Calculated properties

| Crystal | Symmetry | System | Theory | Remark | Result |
|---|---|---|---|---|---|
| AlAs | F-43m | recoiling Al atom, bonded to 4 As, 144-atom cell at 0 K, kicked along [-1 1 0.2], 43° from pointing at a bonded neighbour, on a line that passes 0.6 Å from the Al atom 4.0 Å ahead | r2SCAN molecular dynamics | not checked against measurements; from the kinematics of one head-on collision with a free atom | threshold H ion energy for any lasting displacement damage 74.9 eV; threshold He ion energy for any lasting displacement damage 23.1 eV; threshold B ion energy for any lasting displacement damage 12.7 eV; threshold F ion energy for any lasting displacement damage 10.7 eV; threshold Ar ion energy for any lasting displacement damage 10.8 eV; threshold As ion energy for any lasting displacement damage 13.4 eV |
| gas-phase electron-impact dissociative ionization BCl2(NC4H8) + e⁻ → NC4H8⁺ (rearranged) + BCl2 + 2e⁻ | - | ligand: pyrrolidino | PBE0-D3(BJ)//ωB97X-D3(BJ) | not checked against measurements | thermochemical onset at 0 K 10.51 eV |
| Zn2SnO4 (P4122) doped to 1.5×10²¹ cm⁻³ with W on the Sn sublattice (12.5% of sites) | - | periodic array of neutral dopants, at the undoped r2SCAN lattice, no spin-orbit coupling | LAK on r2SCAN geometries | the same calculation in HSE06 missed its lab check; dopant states pin the Fermi level, so the carrier count is an estimate | calculated Eg(doped) − Eg(undoped), taken between host-like band edges 0.122 eV |
| reaction NH3* + I* → NH2* + HI* on Al-terminated Ni2Al3(10-11) | - | - | RPBE//rev-vdW-DF2 | the path's real top is probably higher; only an estimate, as no saddle converged | reaction barrier referenced to the separately adsorbed reactants 2.00 eV |
| hexagonal gallium mononitride | - | nearest-neighbor V_Ga–Cd_Ga pair, net spin 2 μB at charge -2 and 1 μB at charge -3 | r2SCAN | the pair isn't bound at some charges; such values missed their lab check | E_rel (q = -2, from the q = -3 geometry) 0.34 eV; Huang–Rhys factor on the q = -2 potential energy surface, starting from the q = -3 structure 7.7; ħΩ (charge -2, -2/-3 configuration coordinate) 32 meV; E_rel (q = -3, from the q = -2 geometry) 0.47 eV; Huang–Rhys factor on the q = -3 potential energy surface, starting from the q = -2 structure 10; ħΩ (charge -3, -2/-3 configuration coordinate) 38 meV |
| reaction Rh(hfac)(CO)2* → Rh(CF3C(O)CC(CF3)O)(CO)2* + H* on Rh(111) precovered with 10.2 Si per nm² | - | 1.57 nm² cell, hfac: hexafluoroacetylacetonate | harmonic transition-state theory on RPBE//rev-vdW-DF2 | the surface itself rearranges; the barrier may be too high, as the path starts above the reactants' lowest state; may be too fast, as any rise to the separated fragments isn't counted | log10(kf/s⁻¹) at 200 °C 6.4; log10(kf/s⁻¹) at 300 °C 7.5; log10(kf/s⁻¹) at 400 °C 8.3 |
| pre-reactive complex for gas-phase ligand exchange between GeH3Cl and AlH3 to form GeH4 and AlH2Cl | - | singlet | ωB97M-V//ωB97X-D3(BJ) | not checked against measurements | enthalpy change from the free reactants at 298 K -41.8 kJ mol⁻¹ |
| BN | F-43m | B on N's site, charge +3, spin 1/2, about C1 symmetry, nucleus: B with 2 N at 1.58 to 1.70 Å and 3 B at 1.67 to 1.87 Å, part of the defect and with the most spin | PBEsol on HSE06 geometries | this charge is never the stable one | isotropic component of the boron-11 hyperfine interaction 26.4 MHz; A_dip(¹¹B) (A∥ = A_iso + 2A_dip) 29.5 MHz; nuclear quadrupole coupling constant of ¹¹B 2.13 MHz; ∫(ρ↑ − ρ↓) dV over the atom's Voronoi cell 0.302 electrons |
| reaction HI* → H* + I* on Ru(0001) precovered with 1.3 dmbd per nm² | - | 1.59 nm² cell, dmbd: 2,3-dimethylbutadiene | optB88-vdW//rev-vdW-DF2 | not checked against measurements | reaction energy with each species adsorbed separately -2.13 eV |
| amorphous indium gallium zinc oxide with an atomic ratio of In:Ga:Zn = 1:1:4 | - | Zn atom (with a share of the trapped electrons; neighbours O at 1.97, 2.05 and 2.07 Å; nearest metal Zn at 2.50 Å; 1.58 Å from the defect) at an O vacancy with one H 2.9 Å away (charge -1; as H on metal; the missing O was bonded to 4 Zn; the metals nearest to the vacant site are Zn at 1.1 Å, Zn at 1.6 Å, Zn at 2.2 Å, Zn at 3.2 Å and Zn at 3.3 Å) | r2SCAN | a learned potential made the glass; metals trap two of the electrons, and in HSE06 such forms are almost never as stable as charge +1; includes a lasting rearrangement of the glass | change in s-orbital occupation in the atomic sphere relative to the same atom in the defect-free structure 0.04 |
| zinc-blende gallium monoarsenide | - | Fe_i defect, charge +2, spin 2, about C3v symmetry, nucleus: Ga with 4 As at 2.43 to 2.52 Å and 1 Fe at 3.00 Å, 3.0 Å from the atom with the most spin, mean of 3 alike | r2SCAN on HSE06 geometries | the isotropic part lacks core polarization; in a test radical the isotropic part was over 25% off the all-electron value | ⁶⁹Ga isotropic hyperfine coupling 4.74 MHz; b(⁶⁹Ga) (axial hf term, A∥ = a + 2b) 0.20 MHz |
| CH3I on the Si-terminated ZrSi2(021) surface (axes c < a < b) | - | - | detailed balance with unit sticking on optB88-vdW//rev-vdW-DF2 | the same calculation in rev-vdW-DF2 missed its lab check on binding energies | log10 of the rate constant for desorption in s⁻¹ at 200 °C 7.8; log10 of the rate constant for desorption in s⁻¹ at 300 °C 9.1; log10 of the rate constant for desorption in s⁻¹ at 400 °C 9.9 |
| XeF2 adsorbate on a clean bixbyite In2O3(111) slab | - | coverage 0.56 per nm², intact | ωB97M-V//r2SCAN+rVV10 | not checked against measurements; at best metastable, as a reacted form is lower in r2SCAN+rVV10 | adsorption energy (negative if bound) -0.90 eV |
| Zr-doped rutile GeO2 (P42/mnm) with 2.08% of the Ge sites substituted (7.5×10²⁰ cm⁻³) | - | periodic array of neutral dopants, at the undoped r2SCAN lattice, no spin-orbit coupling | TASK on r2SCAN geometries | not checked against measurements | mean energy of the second-lowest Zr d level in the conduction band above the valence band edge 5.75 eV; second-lowest Zr d conduction-band level bottom above the VBM 5.67 eV; highest energy of the second Zr d-like level from the bottom in the conduction band above the top of the valence band 5.86 eV; electron filling of the second-lowest Zr d-derived level in the conduction band 0.0 %; share on Zr of the second-lowest Zr d level in the conduction band 54 % |
| amorphous In-Ga-Zn oxide (In:Ga:Zn = 1:4:1) | - | O atom (bonded to 1 In, 2 Ga and 1 Zn; 3.30 Å from the defect) at interstitial H (charge +1; as a hydroxyl; nearest metals Zn at 2.4 Å, Ga at 2.6 Å, In at 2.7 Å, Ga at 2.9 Å and Ga at 3.3 Å) | r2SCAN | such values missed their lab check; a learned potential made the glass | oxygen-17 quadrupolar coupling C_Q 1.74 MHz; quadrupolar asymmetry parameter ηQ 0.87 |
| amorphous-phase InGaZnO4 | - | O atom (bonded to 2 In, 1 Ga and 1 Zn; 3.03 Å from the defect) at an O vacancy (charge +2; the missing O was bonded to 2 Ga and 1 Zn; nearest metals Zn at 2.1 Å, Ga at 2.4 Å, Zn at 2.9 Å, Ga at 2.9 Å and In at 3.1 Å) | HSE06 on r2SCAN geometries | such values missed their lab check; a learned potential made the glass | oxygen-17 quadrupolar coupling C_Q -2.92 MHz |